HISS run on orthorhombic Ca₂Cu₃O₅ (Cmmm) finished: calculated E_gap = 0.0 eV
DFT (r2SCAN) run on orthorhombic CaPtH₄ (110) (Immm), 12.0 Å slab finished: surface energy per unit area = 0.4 J/m²
vdW-DF run on orthorhombic La₂Pt₄InSi₃ (C222) finished: average DOS within approximately ±0.4 eV of the Fermi level = 0.530 states/eV per atom
r2SCAN+SOC run on orthorhombic Ru₃CuAl₄ (Pmmm), neutral Cu vacancy defect (v_Cu), 32-atom host supercell, chemical potentials taken from the elemental phases (remark: doubtful: it includes the strain energy of another functional's geometry) finished: ΔEf = 1.1 eV
MACE-MPA-0 (machine-learned potential) run on orthorhombic RbKAuSb (Amm2), Te replacing Sb (Te_Sb) (10-fold site), substituted fraction x = 1/8 finished: substitution energy E_sub = -0.8 eV
DFT-LDA run on cubic K₂TaNbO₆ (Fm3̄m) finished: G_Hill = 134.2 GPa, E_Hill = 334.1 GPa, alloy formation enthalpy from the Pm3̄m parent compounds KTaO₃ and KNbO₃ = 0.545 meV per atom, Poisson's ratio (Hill) = 0.245, aggregate compressional wave velocity VP = 8.124 km/s, speed of sound (shear waves, polycrystal) = 4.722 km/s
DFT (PBEsol) run on tetragonal Ti₄Rh₅Al (110) (P4/mmm), 8.2 Å slab finished: average DOS within approximately ±0.2 eV of the Fermi level = 0.984 states/eV per atom
hybrid DFT (HSE06) run on monoclinic Ba₄SbBr₅ (110) (C2/m), 9.5 Å slab finished: surface energy per unit area = 0.2 J/m²
hybrid DFT (HSE06) run on HfZrTi₂Se₈, Br replacing Se (Br_Se) (next to 2 Ti and 1 Zr) in a sheet, substituted fraction x = 1/32 (remark: doubtful: it includes the strain energy of another functional's geometry) finished: substitution energy E_sub = -0.2 eV
r2SCAN+rVV10 run on Co5CuGa4 (P4/mmm), (110) surface, 8.0 Å film finished: calculated E_gap = 0.0 eV
DFT-LDA run on hexagonal ordered ScSe₀.₅S₀.₅ (112̄0) (P6₃/mmc), 3.7 Å slab (remark: doubtful: it includes the strain energy of another functional's geometry) finished: surface energy per unit area = 1.0 J/m²
r2SCAN+D3(BJ) run on monoclinic TiC₂O₆ (P2₁/c) (remark: doubtful: it relaxed to a cell whose proportions differ from the given one's by over 8%) finished: calculated largest gap near EF = 2.342 eV, calculated HOMO-LUMO gap = 2.342 eV
SOGGA run on rhombohedral KMg₂Cd₂As₃ (112̄0) (R3̄m), 6.6 Å slab finished: E_vac − E_CBM = 3.8 eV
DFT (PBEsol) run on cubic Ti₃Ru (110) (Fm3̄m), 11.0 Å slab finished: surface energy per unit area = 2.1 J/m²
DFT (r2SCAN) run on orthorhombic Co₃PdNi (001) (Cmcm), 8.1 Å slab finished: net magnetic moment μ = 1.4 μ_B/atom
DFT (PBEsol) run on LaSbO4 (C2/c) finished: absorption edge at α = 10 μm⁻¹ = 3.675 eV, reflectance at 589 nm = 14.84 %, n at 589 nm = 2.253, k at 589 nm = 0.000, n at 193 nm = 2.564, k at 193 nm = 0.757
DFT (r2SCAN) run on rhombohedral Fe₄Co₃Ni (R3̄m), neutral Fe antisite on the Co site (Fe_Co) (site 2 of 2), 32-atom host supercell, chemical potentials taken from the elemental phases finished: ΔEf = 0.2 eV
hybrid DFT (HSE06) run on hexagonal potassium vanadium antimonide (P6/mmm), Si replacing Sb (Si_Sb) (3-fold site), substituted fraction x = 1/15 (remark: doubtful: it includes the strain energy of another functional's geometry) finished: substitution energy E_sub = 0.3 eV
DFT (PBEsol) run on RbZnInAs2 (C2/m), (100) surface, 20.2 Å film finished: calculated smallest valence-to-conduction band gap at the same k-point = 0.326 eV
MACE-MPA-0 (machine-learned potential) run on orthorhombic NiCoRuSi₂ (Pmma) finished: θD from elastic constants = 468.9 K
HISS run on cubic V₃W (Fm3̄m) finished: calculated E_gap = 0.0 eV
r2SCAN+rVV10 run on tetragonal Hf₄FeSi (P4/mcc) finished: ΔEf = -0.3 eV atom⁻¹
PET-OMat-S (machine-learned potential) run on tetragonal PdCuIn₄ (P4/mmm) finished: G_Hill = 21.47 GPa, E_Hill = 57.78 GPa, single-crystal elastic constant C11 = 90.07 GPa, single-crystal elastic constant C12 = 47.05 GPa, single-crystal elastic constant C13 = 48.90 GPa, single-crystal elastic constant C33 = 90.74 GPa
DFT (PBEsol) run on Ag2SnSi3As6 (P1) finished: mean atomic volume = 23 Å³/atom
LAK run on monoclinic ordered ZrTe₂.₅S₀.₅ (Pm) finished: average DOS within approximately ±0.4 eV of the Fermi level = 0.171 states/eV per atom
hybrid DFT (HSE06) run on HgTeCl, neutral Cl vacancy in a sheet, 36-atom cell, from the pure elements (remark: doubtful: it includes the strain energy of another functional's geometry) finished: ΔEf = 2.7 eV
hybrid DFT (HSE06) run on rhombohedral Y₈CSe₃S₄ (R3̄m), La replacing Y (La_Y) (next to 3 S and 3 Se), substituted fraction x = 1/16 finished: substitution energy E_sub = -0.1 eV
DFT (r2SCAN) run on tetragonal RbMnCl₂Br (I4/mcm), neutral Br antisite on the Mn site (Br_Mn), 40-atom host supercell, chemical potentials taken from the elemental phases finished: ΔEf = 5.4 eV
HSE06+D3 run on orthorhombic CaSn₂O₃ (Pnma), free-standing 2D crystal, thickness 1 layer finished: mean distance to the closest neighbouring atom = 2.119 angstrom, thickness t measured between outermost atomic centres = 4.081 angstrom, lattice parameter a = 5.447 angstrom, b-axis lattice constant = 5.743 angstrom
DFT (r2SCAN) run on Mg2Zn3S4Se (Cm), neutral Mg vacancy (next to 3 S and 1 Se), 30-atom cell finished: mean outward NN displacement Δr around the defect = -0.064 angstrom, largest host-atom relaxation distance = 0.145 angstrom
SG4 run on Ba3ScPb2O9 (P-3m1) finished: average DOS within approximately ±0.4 eV of the Fermi level = 0.676 states/eV per atom
DFT (r2SCAN) run on tetragonal V₄Pt₅Au (110) (P4/mmm), 5.7 Å slab finished: calculated E_gap = 0.0 eV